DFT results

compound & symmetry & functional & result \\
\hline
Ti4GeN3 & P63/mmc & r2SCAN meta-GGA & ΔH$_{f}$ -1.62 eV/atom \\
Ba$_{3}$Mn$_{4}$Zn$_{3}$As$_{4}$Te$_{4}$ & I$\bar{4}$m2, no. 119 & r2SCAN+rVV10 & modulus of rigidity (G) 26 GPa; Young's modulus 67 GPa \\
Cs$_{2}$HgPb & Cmcm, no. 63 & r2SCAN meta-GGA & volume 49.0 Å3/atom \\
CsBi$_{2}$VO$_{6}$ & Pca2$_{1}$, no. 29 & r2SCAN+rVV10 & volume 18.9 Å3/atom \\